LDA run on Zn2In2O5 (R3m, #160) finished: computed smallest direct gap = 0.770 eV
HSE run on B3N2P (Imm2, #44), (100) plane strained biaxially by +3.6% finished: computed smallest direct gap = 1.119 eV